DFT results

The band of the rock of AsH2 bonded to Ge (one mode per cell) at the reacting site after the step AsH3(g) → AsH2* + H* (at neighbouring atoms of two dimers in one row (bare Ge and bare Ge)) on clean Si(001)-(2×1) surface (2.4 nm² cell) was studied in DFT (PBEsol) (remark: not checked against measurements; the product may have lower forms), where its infrared intensity (per cell, field normal to the surface) equals 3.5 km/mol.

The etch step (*O)2SiF2 + CF2(g) → (*O)SiF2-CF2-*O (CF2 inserting into the Si-O back bond) on α-quartz SiO2(0001) with 9.7 geminal silanols per nm² (1.44 nm² cell) was studied in r2SCAN+rVV10, where its Si-C distance at the transition state (a bond that the reaction forms) equals 1.85 Å, its O-C distance at the transition state (a bond that the reaction forms) equals 1.82 Å, its Si-O distance at the transition state (a bond that the reaction breaks) equals 1.93 Å and its lower bound on the transition state's imaginary frequency equals 226 cm-1.

An O atom (bonded to 2 In and 1 Ga at 1.84 to 2.30 Å) in low-density amorphous InGaZnO4 (4.75 g/cm³) (defect-free, quenched sample 1) was studied in LAK on r2SCAN geometries (remark: such values missed their lab check; a learned potential made the glass; the sign means little, as η is near 1), where its quadrupole coupling C_Q of ¹⁷O equals -3.94 MHz.

gadolinium-doped Hf0.5Zr0.5O2 in the polar Pca2_1 phase, Gd on 6.25% of cation sites with compensating V_O on 1.56% of O sites ((001) film at -2% biaxial strain, one quasi-random Hf15Zr15Gd2O63 cell, single domain, axis 1 the long one and 3 along the polarization as counted from fluorite) was studied in DFT (PBEsol) (remark: not checked against measurements), where its elastic constant C11 equals 415 GPa, its elastic constant C22 equals 373 GPa, its elastic constant C33 equals 393 GPa, its elastic constant C23 equals 141 GPa, its elastic constant C13 equals 139 GPa and its elastic constant C12 equals 189 GPa.

Within r2SCAN on HSE06 geometries, C on O's site next to F on O's site in monoclinic HfO2 (P21/c) (charge 0, spin 1/2, on the O site with 4 Hf at a mean 2.20 Å and the O site with 3 Hf at a mean 2.08 Å, about C1 symmetry, nucleus: Hf with 5 O at 2.02 to 2.27 Å, 1 C at 2.19 Å and 1 F at 2.34 Å, 2.19 Å from the atom with the most spin) (remark: this charge is never the stable one; the isotropic part lacks core polarization) is found to have an isotropic ¹⁷⁷Hf hyperfine coupling a of 26.3 MHz and an axial ¹⁷⁷Hf hyperfine coupling b (A∥ = a + 2b) of 5.06 MHz.

An ordered monolayer of the thiol C10H5F17S (R-SH → RS* + ½ H2, R = 1H,1H,2H,2H-perfluorodecyl) on pristine Ag(111) (2.78 molecules per nm², 1 per cell) was studied in r2SCAN+rVV10 on rev-vdW-DF2 geometries (remark: not checked against measurements; without the metal adatoms that real thiolates bind), where its reaction energy per molecule (from the uncoated surface and the gas, negative if favourable) equals -1.74 eV.

Within PBEsol + harmonic transition-state theory on rescaled r2SCAN geometries and vibrations, migration of the C interstitial in Ti (P6_3/mmc) (in the fastest direction, within the (001) plane) (remark: the same calculation in r2SCAN missed its lab check on diffusivities) is found to have a log10 of the diffusivity in m²/s (100 °C) of -29.3, a log10 of the diffusivity in m²/s (400 °C) of -18.9, a log10 of the diffusivity in m²/s (800 °C) of -14.1, an activation energy of diffusion (Arrhenius slope at 400 °C) of 1.73 eV and a log10 of the diffusion prefactor D0 in m²/s (400 °C) of -5.9.

A substitutional Ru atom (Ru_C) in diamond (C) (neutral, 1e20 defects/cm³) was studied in PBEsol (partly with r2SCAN force constants) + T-matrix and Boltzmann transport (remark: the same calculation in r2SCAN missed its lab check; from a small supercell, whose images affect the defect strongly), where its mean phonon-defect scattering rate from the mass change alone (4 THz) equals 4.2 ns⁻¹, its mean phonon-defect scattering rate from the mass change alone (6 THz) equals 57 ns⁻¹, its mean phonon-defect scattering rate from the mass change alone (8 THz) equals 780 ns⁻¹, its mean phonon-defect scattering rate from the mass change alone (12 THz) equals 120 ns⁻¹, its mean phonon-defect scattering rate from the mass change alone (16 THz) equals 62 ns⁻¹ and its mean phonon-defect scattering rate from the mass change alone (24 THz) equals 79 ns⁻¹.